CrSBr [Pmmn] by rev-vdW-DF2 → energy of formation -0.90 eV/atom
TiSnS4 [P3m1, trigonal] by rVV10 (remark: doubtful: it includes the strain energy of another functional's geometry) → energy of formation -0.92 eV/atom
CsNa2CuS2 [P4mm, tetragonal] by PET-MAD-S 1.6+D3(BJ) (machine-learned potential) → energy of formation -0.76 eV/atom
Nb2W2Se7Te [Cm, monoclinic] by PBE+D3(BJ) → energy of formation -0.64 eV/atom
6H-SiC, input structure in space group P63mc by DFT-LDA (remark: doubtful: it includes the strain energy of another functional's geometry) → energy of formation -0.28 eV/atom; vs observed: formation enthalpy -65.2 kJ/mol (6H, 298 K)
Zn2Hg6SeSTe6 [R3m] by DFT-LDA (remark: doubtful: it includes the strain energy of another functional's geometry) → energy of formation -0.22 eV/atom
CaSrHf2O6 [P4/mmm] by SevenNet-0 (machine-learned potential) → energy of formation -3.34 eV/atom
Li6Ti2CrF18 [P-3m1, trigonal] by PBE+U → energy of formation -3.33 eV/atom
cubic Cs2AgSbBr6 by PW91 (remark: doubtful: it includes the strain energy of another functional's geometry) → energy of formation -1.20 eV/atom
NiCdSn8 [C222, orthorhombic] by PET-OMat-S (machine-learned potential) → energy of formation -0.01 eV/atom
LaIrGe3 [I4mm, tetragonal] by GGA-PBEsol → energy of formation -0.77 eV/atom
RuGe [P63/mmc], started as wurtzite by PET-OMat-S (machine-learned potential) → energy of formation 0.26 eV/atom
Pr2PdO4 [I4/mmm, tetragonal] by GGA-PBEsol (remark: doubtful: the cells may be in different spin or electronic states, so their differences needn't come from the stated change) → energy of formation -2.52 eV/atom
Pb2Pd3Ge [R-3m, rhombohedral] by GGA-PBE → energy of formation -0.26 eV/atom
Sr6CN2Te [P4/mmm, tetragonal] by GGA-PBEsol → energy of formation -0.40 eV/atom
Pb2ZrTiO6 [Pmm2, orthorhombic] by GGA-PBEsol → energy of formation -2.48 eV/atom
Ir2NiSi6 [Immm, orthorhombic] by SCAN (remark: doubtful: it includes the strain energy of another functional's geometry) → energy of formation -0.55 eV/atom
Ga10P8SbAs [Pm] by GGA-PBE → energy of formation -0.36 eV/atom
SnGe2SiO8 [Cmm2, orthorhombic] by GGA-PBEsol (remark: doubtful: it includes the strain energy of another functional's geometry) → energy of formation -1.92 eV/atom
ordered Zr1.5Ti0.5N [Imma, orthorhombic], Ima2-ordered by DFT-LDA → energy of formation -1.67 eV/atom
Na2ClBr [P4/mmm] by revPBE (remark: doubtful: it includes the strain energy of another functional's geometry) → energy of formation -1.52 eV/atom
Tl2Ga2SSe3 [P3m1, trigonal] by PBE+D3(BJ) → energy of formation -0.32 eV/atom
Ba4Nb2O9 [P-3m1, trigonal] by r²SCAN → energy of formation -3.17 eV/atom
ordered Cs0.2K0.8 [C2/m, monoclinic] by DFT-LDA → energy of formation 0.01 eV/atom
WC-type NbN by RPBE (remark: doubtful: it includes the strain energy of another functional's geometry) → energy of formation -0.98 eV/atom; vs observed: NbN (phase not stated): formation enthalpy -56.2 kcal/mol (298 K)
InSb3Te6 [R3m, rhombohedral] by DFT-LDA (remark: doubtful: it includes the strain energy of another functional's geometry) → energy of formation -0.16 eV/atom
Zn2AgAl [F-43m, cubic] by GGA-PBE → energy of formation 0.08 eV/atom
GaAl5 [C2/m, monoclinic] by GGA-PBEsol → energy of formation 0.00 eV/atom
K3ScI6 [Fm-3m, cubic] by GGA-PBE → energy of formation -1.45 eV/atom
W3SnS7Se [P3m1, trigonal] by GGA-PBEsol (remark: doubtful: it includes the strain energy of another functional's geometry) → energy of formation -0.60 eV/atom
TaWCN [R3m, rhombohedral] by GGA-PBEsol → energy of formation -0.44 eV/atom
Ni2GaAs [Pmn21, orthorhombic] by GGA-PBE → energy of formation -0.34 eV/atom